Computed values

Ni3RhSi4(011) slab in P21/m, no spin / RPBE / electron work function 4.5 eV